r2SCAN meta-GGA run on Cu6 La7 O21 Rh1 in No. 2 finished: net magnetic moment = 0.06 μB per atom